First-principles data

1. Pd4Ag5 (I4/mmm): LDA (remark: doubtful) DOS within ~0.4 eV of E_F 0.669 states/eV per atom
2. Hf2AsP (P6_3/mmc, #194), (11-20) surface, 3.7 Å film: PBEsol vacuum work function 4.68 eV